Crystal; Symmetry; Theory; Result
WIrCoCu; F-43m; MACE-MPA-0 (machine-learned potential); "elastic constant C11 210.9 GPa; elastic constant C12 270.6 GPa; elastic constant C44 138.2 GPa"
Sr2Ir4CuSb3; #115; SevenNet-l3i5 (machine-learned potential); volume 21 Å³ per atom